First-principles data

In the lab, Zn2GeO4 (R-3) shows a = 14.22, c = 9.48 Å. Within DFT (PBEsol), phenacite-type Zn₂GeO₄ is found to have a unit-cell edge length a of 14.261 angstrom and a c lattice constant of 9.512 angstrom.